α-cristobalite SiO2(101) with a single-silanol surface concentration of 4.9 × 10¹⁴ cm⁻², reaction Zn-O-H* + SiH(NMe2)3 → Zn-O-SiH(NMe2)2* + HNMe2 (next cycle's ligand exchange; following O-H* + ZnMe2 → O-ZnMe* + CH4 and then O-ZnMe* + H2O → O-Zn(OH)* + CH4; the grafted Zn is bonded to one O and one OH of the surface), computational cell spanning 1.63 nm^2 by r²SCAN+rVV10 (remark: not checked against measurements; includes a rearrangement of the surface; other bonds change too; the reference surface relaxed to a lower form) → ΔE_ads of the pre-reaction complex (negative when bound) -1.07 eV